DFT results

MACE-MPA-0 (machine-learned potential) run on AlMn2B2 MAB phase in Cmmm, no. 65, +2% biaxial strain in the (001) plane finished: energy relative to the unstrained cell = 9.211 meV/atom, mean in-plane stress, positive in tension = 7.916 GPa